Computed values

| compound | space group | theory | remark | volume [Å³ per atom] |
|---|---|---|---|---|
| trigonal iron gallium telluride (Fe<sub>2</sub>Ga<sub>2</sub>Te<sub>5</sub>) | P-3m1, #164 | rVV10 | not the ground state | 28 |